In experiments on undoped Cu2ZnSiSe4 (wurtz-stannite, Pmn21), the band gap is 2.2 eV (indirect, E parallel to c, extrapolated to 0 K). With r2SCAN+D3(BJ)-ATM, we obtain for the point defect Te_Cu in orthorhombic copper zinc silicon selenide (Cu₂ZnSiSe₄) (Pmn2₁) (1 in 8) a calculated widest gap near the Fermi level of 0.883 eV and a calculated gap between filled and empty levels of 0.000 eV.
With HSE, we obtain for the point defect F_O in tetragonal cesium platinum oxide Cs₃PtO₄ (I4/mmm) (1 in 16) (remark: doubtful: the cells may differ in a second way, such as a distortion that only some of them made, so their differences needn't come from the stated change) a substitution energy of -3.90 eV.